With r²SCAN, we obtain for AlBiS2 in P2/c a density of states within about 0.2 eV of the Fermi energy of 0.095 states/eV per atom.
With r²SCAN, we obtain for the neutral Cd self-interstitial in ordered Mg₀.₅Cd₀.₂₅Zn₀.₂₅Se in Cm (32-atom supercell, referenced to the pure elements) an E_form of 2.41 eV.